Computed values

TaVGa (Imma), -1% biaxial strain parallel to (100)
functional: MACE-MPA-0 (machine-learned potential)
min. optical phonon freq. at Γ (imag. as negative): 96.18 cm⁻¹

BaSrAg2P2 (P-3m1)
functional: PBEsol
min. optical phonon freq. at Γ (imag. as negative): 77.24 cm⁻¹

MoP2 (molybdenum diphosphide) (C2/m), under biaxial strain of +3% in the (001) plane, other dimensions fixed
functional: PET-OMat-S (machine-learned potential)
min. optical phonon freq. at Γ (imag. as negative): 162.6 cm⁻¹

Ca3PtO4 (I4/mmm)
functional: MACE-MPA-0 (machine-learned potential)
min. optical phonon freq. at Γ (imag. as negative): -178.1 cm⁻¹